Compound	Symmetry	System	Method	Calculated band gap [eV]
cubic Pb4SeS3	Pm-3m	-	DFT-LDA	0.00
La3BiO3	C2/m	-	HSE	1.07
rhombohedral In3Te4	R-3m	(0001) biaxial strain, ε = +1%	HSE06+D3(BJ)	0.00
orthorhombic SnZnCdO4	Imma	-	SCAN+rVV10	0.97
YGaN2	P2/m	on the lattice of ScGaN2	r²SCAN0	3.10
orthorhombic PtRu	Pmma	in the unit cell of FePt	HSE	0.00
orthorhombic Ni2CuY6Mg3	Cmmm	-	HSE	0.00
CaZnP	C2/m	+1% uniaxial strain along [010]	HSE	1.18
Ba2LaTaO6	R-3	-	MVS	4.45
orthorhombic PdHf2Si2	Immm	at 4.5 GPa	HSE	0.00
trigonal NbSTe	P3m1	in the unit cell of VSTe	HISS	0.00
tetragonal FeLa3Sb	P4mm	-	HISS	0.00